DFT results

## an N vacancy with added F near the interface of Si3N4 on the polar faces of Al0.25Ga0.75N, 1.4 Å into the Al0.25Ga0.75N from interface 1, the metal face, (0001), of Al0.25Ga0.75N against Si3N4
HSE06 results
remark: one site in one model; shallow levels aren't counted
q(EF = E_VBM), Al₀.₂₅Ga₀.₇₅N: 2 e
q(EF = E_CBM), Al₀.₂₅Ga₀.₇₅N: 0.00 e